Within r²SCAN, tetragonal Cu₂MnSb (copper manganese antimonide) in #123 (remark: metallic, and in good metals electrons carry most of the heat) is found to have a bulk over shear modulus of 2.51, a longitudinal sound speed of 4.24 km/s, a transverse sound speed of 2.16 km/s, a mean sound speed of 2.43 km/s, a Debye temperature of 292 K and a minimum lattice thermal conductivity of 0.78 W/(m K).